Computed values

compound, space group, system, method, remark, surface energy [J/m2]
Y2CoSn6, Cmmm, "(150) surface, no spin", r2SCAN meta-GGA, -, 0.92
Tl3SiTe3(101) slab, P-1, -, r²SCAN+rVV10, -, 0.26
Li2InBi, Fm-3m, (211) surface, r²SCAN+rVV10, perhaps lowered by a distortion, 0.49
Al4YCa(100) slab, F-43m, -, r2SCAN meta-GGA, -, 1.21
ScMn6Sn6, P6/mmm, (10-13) surface, RPBE, perhaps lowered by a distortion, 0.98
Sn2Ag3Si3P6(100) slab, I-43m, -, r2SCAN meta-GGA, may be polar, 0.94
InTe(01-18) slab, R3m, -, r²SCAN+rVV10, may be polar, 0.44
RuHg3Mg8S12(001) slab, P1, -, r2SCAN meta-GGA, -, 0.48
Pd2LaB2C(112) slab, I4/mmm, -, r2SCAN meta-GGA, -, 1.18
RuO2, P42/mnm, (101) surface, r2SCAN meta-GGA, -, 1.60
AlCu3Se4(102) slab, I-42m, -, r²SCAN+rVV10, -, 0.64
NbCoLaCaO6(10-1) slab, Pc, -, r2SCAN meta-GGA, -, 1.28